Simulation summary

DFT (LDA) gives wurtzite carborundum (initialized in the wurtzite phase) (remark: doubtful: it includes the strain energy of another functional's geometry) a structural energy difference relative to the P3m1 form of 4.65 meV atom⁻¹.

DFT-PBEsol gives SSeZn2 (space group P-4m2, no. 115) a structural energy difference relative to the P3m1 form of -5.76 meV atom⁻¹.

revPBE gives SiGe (space group P63/mmc) (remark: doubtful: it includes the strain energy of another functional's geometry) a structural energy difference relative to the P3m1 form of 339.8 meV atom⁻¹.

DFT-r2SCAN gives InAlN2 (indium aluminum nitride) (space group Pna21, no. 33) (remark: doubtful: it includes the strain energy of another functional's geometry) a structural energy difference relative to the P3m1 form of -120.5 meV atom⁻¹.

BLYP gives InAlSb2 (indium aluminum antimonide) (space group P-4m2, no. 115) a structural energy difference relative to the P3m1 form of -9.18 meV atom⁻¹.

DFT (LDA) gives CuAu-ordered GaInSb2 a structural energy difference relative to the P3m1 form of -15.42 meV atom⁻¹.

MEAM (force field) gives CoPd intermetallic (space group Pm-3m, no. 221) a structural energy difference relative to the P3m1 form of -12.49 meV atom⁻¹.

DFT-PBEsol gives CuAu-I ordered As2GaIn a structural energy difference relative to the P3m1 form of -19.38 meV atom⁻¹.

PET-OMat-S (machine-learned potential) gives Ge2Si (space group I4/mmm) a structural energy difference relative to the P3m1 form of 378.8 meV atom⁻¹.

MACE-MPA-0+D3(BJ) (machine-learned potential) predicts that 15R-zinc monosulfide has a structural energy difference relative to the P3m1 form of 1.47 meV atom⁻¹.

PW91 predicts that RuCo intermetallic (space group Pm-3m, no. 221) (remark: doubtful: it includes the strain energy of another functional's geometry) has a structural energy difference relative to the P3m1 form of 215.2 meV atom⁻¹.

PW91 predicts that CoZnO2 (cobalt zinc oxide) (space group R-3m, no. 166) (starting from the C2/m structure) (remark: doubtful: it includes the strain energy of another functional's geometry) has a structural energy difference relative to the P3m1 form of 114.5 meV atom⁻¹.

DFT-PBEsol predicts that LiAlO2 (space group P63/mmc) (remark: doubtful: it includes the strain energy of another functional's geometry) has a structural energy difference relative to the P3m1 form of -59.03 meV atom⁻¹.

r²SCAN+D3(BJ) gives CdZnSe2 (cadmium zinc selenide) (space group P-4m2, no. 115) a structural energy difference relative to the P3m1 form of -15.78 meV atom⁻¹.